DFT results

Task: estimate the r²SCAN+rVV10 result for Pb$_2$HgO$_2$I$_2$ [C2/m, #12] (remark: doubtful).
Answer: mean Hg-site bond distance (CN = 2) 2.071 Å

Task: estimate the r²SCAN result for Ga$_3$AlNAs$_3$ [Pmm2, #25].
Answer: ΔE$_f$ -0.33 eV per atom